Simulation summary

Q: What does DD-PBE0 on HSE06 geometries give for the $\mathrm{C_{O}}$–$\mathrm{La_{Hf}}$ center in ferroelectric orthorhombic hafnium dioxide (charge 0, spin 1/2, on the O site with 4 Hf at a mean 2.18 Å, about C1 symmetry, nucleus: Hf with 6 O at 2.05 to 2.17 Å and 1 C at 2.57 Å, 2.57 Å from the atom with the most spin) (remark: the electron may be partly the host's own)?
A: The spin density integrated over the atom's Voronoi cell is 0.067 electrons.

Q: What does r2SCAN on HSE06 geometries give for the point defect $\mathrm{Rh_{i}}$ in 4H-silicon carbide (4H polytype, charge +2, spin 1/2, about Cs symmetry, nucleus: Rh with 6 C at 2.16 to 2.32 Å and 5 Si at 2.16 to 2.63 Å, part of the defect and with the most spin)?
A: The spin density integrated over the atom's Voronoi cell is 0.505 electrons.